Simulation summary

BMn₃Rh (P4mm), no spin | DFT-PBE | formation energy: 0.15 eV per atom